{"formula": "SnGe5SeTe5", "sg": "P1", "case": "gallium at the germanium position (GaGe) (site 4 of 5), 1 out of 10", "xc": "hybrid DFT (HSE06)", "calculated largest energy gap near the Fermi level [eV]": 0.435, "calculated electronic gap between occupied and empty levels [eV]": 0.000}
{"formula": "monoclinic WO3", "sg": "P21/c", "case": "La substituting for W (site 2 of 2), 1 in 8", "xc": "hybrid DFT (HSE06)", "calculated largest energy gap near the Fermi level [eV]": 1.847, "calculated electronic gap between occupied and empty levels [eV]": 1.847, "total spin moment per cell [Bohr magnetons]": 1, "largest local magnetic moment (spin contribution) [Bohr magnetons]": 0.577, "experiment": "WO3 (P21/c): band gap = 2.6 eV (n-type)"}
{"formula": "Ti2In5", "sg": "P4/mbm", "case": "tantalum at the titanium position (TaTi), 1 out of 8", "xc": "hybrid DFT (HSE06)", "substitution energy E_sub [eV]": 0.52}
{"formula": "wolframite nickel(II) tungstate", "case": "(010) slab, thickness t = 11.2 Å", "xc": "DFT (r2SCAN)", "remark": "not the ground state", "electron affinity (EA) [eV]": 6.12}
{"formula": "LaHfSbO6", "sg": "P312", "case": "(11-20) surface, 10.8 Å film", "xc": "TM", "remark": "doubtful: it includes the strain energy of another functional's geometry", "surface energy per unit area [J/m^2]": 1.40}
{"formula": "CaSnZnCdO4", "sg": "Pm", "xc": "DFT-PBEsol", "volume [Å³ per atom]": 16.1}
{"formula": "InGeTe3", "sg": "R-3", "case": "isolated sheet, 2L", "xc": "SCAN", "calculated lowest direct bandgap [eV]": 1.022}
{"formula": "Sc3RhGa3Si2", "sg": "P-62m", "xc": "DFT-PBEsol", "incompressibility [GPa]": 119}